Relaxed structures from a DFT study of Cd on Ga's site at the Sb core of the 30° Shockley partial in GaSb (F-43m)

They can include metastable forms and reference structures, such as a clean host or a free molecule. Learned potentials proposed many of the starting structures, and made any amorphous part.

The defect in the dipole's cell (CdGa287Sb288, charge -1), relaxed in r2SCAN:
576
Lattice="23.1983 -21.2788 1.0439 21.9976 21.2788 -0.9209 0 0 17.3492" pbc="T T T"
Sb 13.531 10.205 -0.389
Ga 31.075 11.068 -0.313
Sb 18.599 6.634 -0.197
Sb 26.128 6.624 -0.163
Ga 21.108 7.508 -0.162
Ga 28.623 7.505 -0.222
Sb 21.083 10.164 -0.176
Sb 28.592 10.156 -0.226
Ga 23.589 11.044 -0.17
Ga 16.049 11.07 -0.248
Sb 16.076 13.731 -0.219
Ga 26.089 14.584 -0.164
Sb 23.71 3.084 -0.076
Ga 18.661 3.979 -0.124
Ga 26.201 3.972 -0.105
Sb 23.589 13.7 -0.132
Ga 18.597 14.603 -0.144
Sb 26.114 17.237 -0.083
Sb 18.66 17.259 -0.055
Ga 21.182 18.157 -0.026
Ga 23.827 0.431 0.053
Ga 16.451 0.453 0.061
Sb 14.008 -0.48 0.152
Ga 14.037 -3.138 0.302
Ga 29.064 -3.093 0.265
Sb 31.69 -7.495 0.432
Sb 34.227 -3.874 0.433
Ga 11.609 -6.819 0.5
Ga 34.21 -6.56 0.534
Sb 11.626 -4.207 0.506
Sb 9.079 -7.58 0.64
Ga 6.603 -3.145 0.78
Ga 36.773 -3.034 0.929
Sb 6.64 -0.477 0.949
Ga 4.211 0.477 1.051
Sb 44.596 -0.457 1.181
Ga 42.12 0.446 1.246
Sb 4.534 3.119 1.316
Ga 7.089 3.971 1.338
Sb 36.933 -0.389 1.406
Sb 7.191 6.641 1.468
Ga 37.315 4.057 1.621
Sb 37.355 6.695 1.657
Ga 9.724 7.541 1.674
Sb 34.83 3.222 1.824
Ga 32.36 7.566 1.797
Sb 32.342 10.204 1.826
Ga 12.254 11.103 1.75
Sb 12.435 2.989 1.918
Sb 14.802 6.627 1.853
Sb 29.887 6.636 1.937
Sb 17.31 10.174 1.933
Sb 10.379 -0.662 2
Ga 14.889 3.961 1.99
Ga 29.947 3.981 2.004
Sb 22.372 6.624 2.015
Ga 17.315 7.511 1.955
Ga 24.873 7.504 2.006
Sb 24.841 10.158 1.994
Ga 27.34 11.038 1.951
Ga 19.823 11.051 1.99
Sb 19.839 13.711 2.029
Sb 27.333 13.688 1.985
Ga 22.349 14.595 2.048
Sb 32.519 -0.434 2.131
Sb 19.943 3.092 2.069
Sb 27.463 3.09 2.066
Ga 22.443 3.97 2.078
Sb 22.4 17.252 2.136
Ga 24.906 18.15 2.115
Sb 25.131 -0.454 2.211
Ga 20.094 0.443 2.244
Ga 27.622 0.436 2.168
Ga 22.761 -17.268 2.346
Sb 17.608 -0.45 2.289
Ga 12.768 0.412 2.31
Sb 20.258 -18.167 2.38
Sb 22.834 -14.612 2.427
Ga 25.348 -13.73 2.436
Ga 22.832 -6.642 2.439
Sb 22.771 -3.988 2.37
Ga 17.753 -3.102 2.396
Ga 25.273 -3.106 2.374
Ga 17.85 -13.709 2.493
Sb 17.855 -11.06 2.519
Sb 25.372 -11.07 2.47
Ga 20.354 -10.178 2.471
Ga 27.889 -10.189 2.516
Sb 20.331 -7.525 2.455
Sb 27.878 -7.528 2.492
Ga 15.316 -6.66 2.535
Sb 15.272 -4.009 2.481
Sb 30.351 -3.974 2.477
Ga 32.862 -3.051 2.53
Ga 30.392 -6.634 2.575
Ga 10.339 -3.249 2.611
Sb 32.93 -11.065 2.7
Ga 12.85 -10.217 2.66
Sb 12.835 -7.575 2.692
Sb 35.477 -7.495 2.741
Ga 34.808 0.709 2.66
Ga 7.829 -6.715 2.829
Sb 7.847 -4.076 2.891
Ga 38.009 -6.65 2.983
Ga 8.118 0.46 2.987
Sb 38.065 -3.989 3.072
Ga 40.613 -3.125 3.168
Sb 3.044 -0.462 3.222
Ga 0.572 0.454 3.289
Sb 40.887 -0.47 3.4
Ga 38.421 0.395 3.503
Sb 8.444 3.079 3.497
Sb 38.536 3.087 3.732
Ga 36.111 7.561 3.845
Ga 11.033 3.865 3.938
Sb 10.993 6.567 3.876
Sb 13.514 10.176 3.948
Ga 33.624 4.173 3.984
Sb 33.589 6.78 3.979
Ga 13.511 7.492 3.998
Ga 31.094 11.053 4.022
Sb 18.598 6.629 4.14
Ga 28.634 7.518 4.111
Sb 28.598 10.168 4.109
Ga 16.035 11.058 4.089
Sb 16.058 13.726 4.123
Sb 16.186 3.088 4.185
Sb 31.208 3.093 4.156
Ga 18.688 3.972 4.232
Ga 26.204 3.971 4.229
Sb 26.14 6.626 4.171
Ga 21.107 7.508 4.176
Sb 21.087 10.166 4.16
Ga 23.593 11.05 4.167
Sb 23.605 13.707 4.203
Ga 18.581 14.595 4.201
Ga 26.109 14.595 4.172
Sb 26.16 17.254 4.249
Ga 31.276 0.412 4.31
Sb 23.715 3.087 4.257
Sb 18.637 17.254 4.297
Ga 21.156 18.15 4.319
Sb 21.395 -0.451 4.397
Sb 28.805 -0.453 4.392
Ga 16.303 0.442 4.437
Ga 23.879 0.436 4.373
Sb 23.98 -18.162 4.516
Ga 26.498 -17.263 4.531
Ga 21.51 -3.103 4.529
Ga 19.019 -17.273 4.569
Sb 19.084 -14.616 4.642
Sb 26.597 -14.606 4.611
Ga 21.585 -13.726 4.604
Sb 21.601 -11.069 4.636
Ga 24.109 -10.186 4.634
Sb 24.09 -7.53 4.617
Ga 26.601 -6.651 4.645
Ga 19.078 -6.645 4.625
Sb 19.02 -3.993 4.561
Sb 26.544 -3.996 4.567
Ga 29.049 -3.097 4.609
Sb 13.813 -0.508 4.574
Ga 29.129 -13.733 4.666
Sb 29.158 -11.063 4.701
Ga 16.607 -10.182 4.698
Sb 16.585 -7.535 4.689
Ga 14.021 -3.147 4.66
Sb 14.12 -11.084 4.794
Ga 31.677 -10.157 4.835
Sb 31.693 -7.484 4.776
Ga 11.547 -6.648 4.847
Sb 34.245 -3.875 4.769
Ga 34.218 -6.561 4.869
Sb 11.524 -3.979 4.86
Sb 9.074 -7.578 4.98
Ga 6.672 -3.139 5.103
Ga 36.815 -3.078 5.245
Sb 6.922 -0.473 5.207
Ga 34.897 0.702 5.173
Ga 4.419 0.453 5.334
Sb 44.505 -0.46 5.556
Ga 42.028 0.448 5.636
Sb 4.598 3.112 5.623
Sb 37.18 -0.46 5.689
Ga 7.151 3.975 5.668
Sb 7.195 6.642 5.796
Ga 37.34 4.062 5.916
Sb 37.363 6.699 5.99
Ga 9.732 7.492 6.01
Sb 34.871 3.201 6.073
Ga 12.254 11.096 6.088
Sb 12.326 3.022 6.212
Sb 14.796 6.615 6.204
Ga 32.354 7.575 6.183
Sb 32.341 10.21 6.186
Ga 14.853 3.946 6.302
Ga 29.939 3.986 6.303
Sb 29.88 6.641 6.275
Ga 17.317 7.502 6.293
Ga 24.877 7.504 6.338
Sb 17.306 10.165 6.267
Sb 24.842 10.157 6.331
Ga 19.823 11.044 6.325
Ga 27.34 11.034 6.291
Sb 27.328 13.683 6.33
Sb 32.746 -0.375 6.412
Sb 19.965 3.09 6.414
Sb 27.458 3.091 6.405
Ga 22.459 3.972 6.42
Sb 22.378 6.625 6.35
Sb 19.844 13.703 6.361
Ga 22.354 14.594 6.379
Ga 24.919 18.158 6.435
Ga 20.131 0.44 6.543
Sb 22.412 17.251 6.461
Sb 17.653 -0.459 6.567
Sb 25.097 -0.458 6.577
Ga 27.573 0.438 6.55
Sb 20.238 -18.166 6.727
Ga 22.744 -17.265 6.694
Sb 22.768 -3.99 6.712
Ga 17.762 -3.11 6.722
Ga 25.268 -3.109 6.715
Sb 22.828 -14.609 6.768
Ga 17.856 -13.706 6.824
Ga 25.341 -13.718 6.777
Sb 25.37 -11.06 6.809
Ga 20.354 -10.177 6.81
Sb 20.329 -7.524 6.798
Sb 27.888 -7.518 6.829
Ga 22.829 -6.644 6.78
Sb 15.286 -4.027 6.812
Sb 30.373 -3.949 6.812
Ga 12.579 0.418 6.776
Sb 17.857 -11.059 6.858
Ga 27.89 -10.182 6.856
Ga 15.327 -6.675 6.866
Ga 30.403 -6.613 6.913
Ga 32.89 -3.011 6.852
Sb 32.942 -11.101 7.018
Ga 12.85 -10.222 6.962
Sb 12.84 -7.583 6.958
Sb 35.47 -7.501 7.081
Ga 10.311 -3.257 7.142
Ga 7.821 -6.722 7.172
Ga 37.999 -6.651 7.333
Sb 7.82 -4.083 7.26
Sb 38.042 -3.987 7.438
Ga 40.585 -3.117 7.518
Sb 3.107 -0.451 7.478
Ga 7.941 0.482 7.498
Ga 0.63 0.456 7.562
Sb 10.294 -0.666 7.758
Sb 40.76 -0.453 7.796
Ga 38.276 0.485 7.942
Sb 8.396 3.094 7.877
Sb 38.502 3.143 8.084
Sb 10.982 6.579 8.235
Ga 36.109 7.566 8.18
Ga 10.985 3.89 8.285
Ga 33.64 4.01 8.296
Sb 33.625 6.666 8.304
Ga 13.508 7.495 8.344
Sb 13.513 10.176 8.287
Sb 28.593 10.156 8.448
Ga 16.039 11.049 8.426
Ga 31.076 11.067 8.362
Sb 16.176 3.085 8.505
Sb 31.174 3.123 8.483
Sb 18.605 6.636 8.479
Sb 26.13 6.625 8.511
Ga 21.115 7.51 8.513
Ga 28.624 7.505 8.453
Sb 21.085 10.166 8.499
Ga 23.591 11.046 8.504
Sb 16.067 13.715 8.455
Sb 23.593 13.703 8.542
Ga 18.59 14.593 8.53
Ga 26.093 14.589 8.511
Ga 31.403 0.481 8.554
Sb 23.721 3.084 8.599
Ga 18.677 3.982 8.553
Ga 26.209 3.973 8.57
Sb 26.121 17.244 8.59
Sb 18.656 17.252 8.619
Ga 21.178 18.152 8.646
Sb 28.91 -0.44 8.69
Ga 16.466 0.447 8.739
Ga 23.833 0.431 8.728
Sb 24.01 -18.161 8.835
Ga 26.536 -17.267 8.844
Sb 14.024 -0.487 8.837
Sb 21.346 -0.454 8.751
Ga 19.007 -17.267 8.914
Sb 26.604 -14.609 8.937
Ga 21.58 -13.722 8.944
Sb 19.009 -3.992 8.903
Sb 26.554 -3.985 8.901
Ga 21.501 -3.105 8.869
Ga 29.062 -3.088 8.94
Sb 19.078 -14.61 8.983
Ga 29.134 -13.742 9.006
Sb 21.603 -11.066 8.975
Sb 29.16 -11.071 9.035
Ga 16.598 -10.193 9.038
Ga 24.109 -10.18 8.974
Sb 16.573 -7.545 9.032
Sb 24.097 -7.524 8.954
Ga 19.065 -6.646 8.966
Ga 26.608 -6.643 8.98
Ga 14.042 -3.149 8.983
Sb 14.097 -11.064 9.132
Sb 31.69 -7.503 9.107
Sb 34.225 -3.877 9.108
Ga 31.685 -10.185 9.161
Ga 11.613 -6.825 9.177
Ga 34.209 -6.564 9.209
Sb 11.63 -4.213 9.187
Sb 9.081 -7.582 9.315
Ga 6.611 -3.128 9.449
Ga 36.771 -3.037 9.604
Sb 6.652 -0.451 9.609
Ga 4.214 0.481 9.72
Sb 44.591 -0.46 9.852
Ga 42.117 0.445 9.918
Sb 4.566 3.122 9.976
Sb 36.932 -0.391 10.081
Ga 7.131 3.982 10.05
Sb 7.183 6.647 10.153
Ga 37.313 4.057 10.296
Sb 37.354 6.695 10.332
Ga 9.725 7.492 10.377
Ga 12.254 11.093 10.43
Sb 12.361 3.042 10.503
Sb 34.829 3.221 10.5
Sb 14.808 6.631 10.542
Ga 32.361 7.566 10.473
Sb 32.342 10.204 10.501
Ga 14.869 3.969 10.631
Sb 29.887 6.636 10.612
Ga 17.326 7.512 10.633
Sb 17.308 10.173 10.61
Ga 27.341 11.038 10.625
Sb 10.367 -0.672 10.685
Sb 19.957 3.09 10.74
Sb 27.466 3.091 10.743
Ga 29.949 3.981 10.681
Sb 22.374 6.625 10.691
Ga 24.874 7.505 10.681
Sb 24.842 10.158 10.669
Ga 19.824 11.05 10.665
Sb 19.838 13.709 10.703
Sb 27.332 13.688 10.659
Ga 22.348 14.595 10.721
Sb 32.518 -0.433 10.805
Ga 27.623 0.438 10.845
Ga 22.453 3.971 10.751
Sb 22.399 17.252 10.809
Ga 24.905 18.15 10.785
Sb 25.133 -0.454 10.888
Ga 12.741 0.436 10.948
Ga 20.101 0.441 10.918
Ga 22.754 -17.266 11.013
Sb 22.773 -3.988 11.047
Ga 25.274 -3.106 11.05
Sb 17.616 -0.453 10.967
Sb 20.253 -18.168 11.05
Sb 22.833 -14.611 11.099
Ga 25.346 -13.726 11.111
Sb 25.369 -11.067 11.143
Ga 20.353 -10.177 11.147
Sb 20.331 -7.525 11.131
Ga 22.833 -6.642 11.115
Sb 30.35 -3.973 11.149
Ga 17.758 -3.105 11.07
Ga 17.849 -13.71 11.168
Sb 17.855 -11.062 11.196
Ga 27.886 -10.188 11.191
Sb 27.877 -7.528 11.165
Ga 15.32 -6.671 11.208
Ga 30.39 -6.631 11.245
Sb 15.281 -4.022 11.154
Ga 32.861 -3.05 11.203
Ga 12.85 -10.219 11.336
Ga 10.341 -3.26 11.295
Ga 34.808 0.708 11.335
Sb 32.94 -11.101 11.361
Sb 12.836 -7.578 11.37
Sb 35.475 -7.503 11.414
Ga 7.828 -6.715 11.501
Sb 7.844 -4.074 11.561
Ga 38.008 -6.656 11.657
Sb 38.063 -3.993 11.745
Ga 8.106 0.46 11.673
Ga 40.612 -3.128 11.841
Sb 3.043 -0.461 11.889
Ga 0.571 0.454 11.956
Sb 40.887 -0.473 12.074
Ga 38.421 0.395 12.176
Sb 8.434 3.072 12.21
Sb 38.536 3.086 12.406
Ga 36.111 7.561 12.521
Ga 11.027 3.858 12.612
Sb 10.99 6.562 12.581
Sb 13.514 10.175 12.627
Ga 33.625 4.173 12.66
Sb 33.59 6.78 12.654
Ga 13.508 7.491 12.688
Ga 31.094 11.057 12.696
Sb 16.176 3.09 12.834
Sb 31.209 3.093 12.833
Sb 18.597 6.628 12.819
Sb 26.14 6.626 12.846
Ga 28.634 7.519 12.786
Sb 21.085 10.164 12.835
Sb 28.598 10.169 12.784
Ga 23.591 11.047 12.841
Ga 16.035 11.058 12.767
Sb 16.058 13.726 12.798
Ga 26.104 14.59 12.847
Sb 23.716 3.088 12.934
Ga 18.681 3.971 12.885
Ga 26.205 3.972 12.906
Ga 21.106 7.507 12.852
Sb 23.601 13.704 12.877
Ga 18.581 14.595 12.876
Sb 26.15 17.247 12.922
Ga 23.88 0.437 13.049
Ga 31.276 0.411 12.986
Sb 18.638 17.254 12.971
Ga 21.157 18.151 12.993
Sb 21.395 -0.451 13.075
Sb 28.806 -0.453 13.068
Ga 16.294 0.445 13.103
Sb 23.979 -18.161 13.173
Ga 19.018 -17.273 13.242
Ga 26.495 -17.26 13.182
Sb 19.02 -3.993 13.238
Sb 26.544 -3.996 13.242
Ga 21.511 -3.103 13.205
Sb 13.802 -0.497 13.22
Sb 19.084 -14.616 13.317
Sb 26.596 -14.604 13.282
Ga 21.585 -13.726 13.278
Sb 21.601 -11.068 13.312
Ga 24.108 -10.186 13.31
Sb 24.09 -7.529 13.293
Ga 26.601 -6.651 13.32
Ga 19.078 -6.645 13.301
Ga 14.019 -3.137 13.312
Ga 29.049 -3.097 13.283
Ga 29.127 -13.728 13.359
Sb 29.158 -11.06 13.373
Ga 16.607 -10.183 13.375
Sb 16.586 -7.536 13.366
Sb 31.694 -7.487 13.437
Sb 34.245 -3.875 13.441
Sb 14.12 -11.085 13.47
Ga 31.68 -10.161 13.493
Ga 11.547 -6.645 13.524
Ga 34.218 -6.56 13.541
Sb 11.525 -3.977 13.543
Sb 9.073 -7.575 13.654
Ga 6.66 -3.154 13.774
Ga 34.898 0.702 13.848
Ga 36.815 -3.077 13.919
Sb 6.9 -0.496 13.877
Ga 4.409 0.452 14.005
Sb 44.508 -0.459 14.227
Ga 42.031 0.448 14.308
Sb 4.557 3.113 14.279
Sb 37.182 -0.46 14.363
Ga 7.09 3.972 14.359
Sb 7.201 6.643 14.474
Ga 37.343 4.062 14.591
Sb 34.873 3.201 14.749
Sb 37.364 6.699 14.665
Ga 9.734 7.531 14.71
Sb 12.349 3.018 14.832
Ga 12.254 11.106 14.764
Ga 14.842 3.935 14.949
Sb 14.79 6.612 14.89
Ga 32.353 7.577 14.857
Sb 17.306 10.167 14.944
Sb 32.34 10.212 14.861
Ga 29.938 3.986 14.979
Sb 22.375 6.624 15.026
Sb 29.88 6.641 14.951
Ga 17.306 7.501 14.97
Ga 24.875 7.503 15.013
Sb 24.841 10.156 15.005
Ga 19.822 11.044 15
Ga 27.339 11.034 14.965
Sb 19.844 13.704 15.036
Sb 27.327 13.684 15.004
Sb 32.747 -0.376 15.087
Sb 19.95 3.092 15.081
Sb 27.456 3.09 15.082
Ga 22.447 3.971 15.091
Ga 22.353 14.594 15.054
Sb 22.41 17.252 15.136
Ga 24.917 18.157 15.111
Sb 17.642 -0.453 15.238
Ga 20.121 0.443 15.215
Ga 27.573 0.436 15.226
Sb 25.096 -0.457 15.253
Sb 20.242 -18.166 15.397
Ga 22.749 -17.266 15.361
Sb 22.828 -14.61 15.44
Sb 22.767 -3.99 15.389
Ga 17.756 -3.105 15.395
Ga 25.268 -3.109 15.39
Ga 12.577 0.439 15.42
Ga 17.857 -13.706 15.5
Ga 25.341 -13.721 15.452
Sb 17.857 -11.058 15.535
Sb 25.373 -11.062 15.482
Ga 20.355 -10.177 15.487
Ga 27.891 -10.18 15.532
Sb 20.328 -7.524 15.474
Sb 27.888 -7.517 15.503
Ga 15.323 -6.665 15.536
Ga 22.829 -6.644 15.456
Sb 15.278 -4.016 15.477
Sb 30.375 -3.952 15.483
Ga 32.891 -3.012 15.526
Ga 12.85 -10.221 15.637
Sb 12.84 -7.582 15.634
Ga 30.406 -6.618 15.581
Sb 32.936 -11.074 15.68
Sb 35.472 -7.493 15.753
Ga 7.82 -6.718 15.846
Ga 10.306 -3.228 15.819
Sb 7.82 -4.08 15.935
Ga 38.002 -6.645 16.007
Sb 38.044 -3.982 16.112
Ga 40.588 -3.113 16.193
Sb 3.106 -0.453 16.155
Ga 0.631 0.456 16.237
Ga 7.882 0.461 16.172
Sb 10.277 -0.635 16.42
Sb 40.765 -0.45 16.471
Sb 8.288 3.049 16.518
Ga 38.279 0.485 16.616
Sb 38.508 3.144 16.758
Sb 10.981 6.659 16.906
Ga 36.109 7.567 16.855
Cd 10.936 3.869 17.036
Ga 33.64 4.01 16.971
Sb 33.625 6.667 16.979
Ga 13.488 7.533 17.014
Ga 31.404 0.479 17.229
Sb 16.16 3.09 17.177
Sb 31.175 3.122 17.158
Sb 21.339 -0.451 17.424
Sb 28.911 -0.443 17.364
Sb 24.002 -18.161 17.509
Ga 26.525 -17.27 17.521
Ga 21.496 -3.102 17.543
Ga 19.015 -17.268 17.588
Sb 26.604 -14.611 17.611
Ga 21.583 -13.725 17.619
Sb 21.605 -11.068 17.649
Ga 24.113 -10.183 17.649
Sb 24.098 -7.526 17.629
Ga 19.063 -6.642 17.64
Sb 19.003 -3.989 17.577
Sb 26.555 -3.986 17.576
Sb 19.08 -14.611 17.657
Ga 29.135 -13.741 17.68
Sb 29.161 -11.07 17.709
Ga 16.595 -10.186 17.713
Sb 16.569 -7.536 17.706
Ga 26.609 -6.643 17.655
Sb 14.096 -11.064 17.807
Ga 31.683 -10.173 17.834
